1. Cl substituting on the Cu site at the (211) twin interface in the θ phase CuAl2, Cu-site substitution, d = 1.4 Å from the GB plane, GB area per solute 0.74 nm²: r2SCAN (remark: not checked against measurements; the solute relaxes over 1 Å off that site) segregation energy E_seg (zero: solute substituting in bulk CuAl2, negative: bound) -0.45 eV
2. Cu substituting for Al at the metastable form of the coincidence interface of Al-terminated θ-CuAl2(001) with Ta-terminated WC-type TaN(0001), substituting on the most compressed Al site, one antisite atom per 1.08 nm², matched at 3:15 surface cells, rotated by 15°, TaN strained by 0.1% and -3.7%: r2SCAN (remark: not checked against measurements; an idealized interface, with no sites tried inside the TaN; the clean interface may be only metastable) segregation energy E_seg (zero: solute substituting in bulk CuAl2, negative: bound) 0.00 eV